Simulation summary

second transition state for In–P bond cleavage in In(OH)2(H2O)-PH2 (InP cluster model) by HF in aqueous solution, 4 further explicit waters, etchant at 1 mol/L, a path on which the metal first binds the new group; at this point: In-F forms
functional: B3LYP-D4/C-PCM
distance between the central In and the leaving P: 2.618 Å
magnitude of the imaginary frequency ν‡: 50 cm^-1
internuclear distance of the nascent In–F bond: 3.329 Å
angle of the bond being formed to the leaving-group bond: 68 deg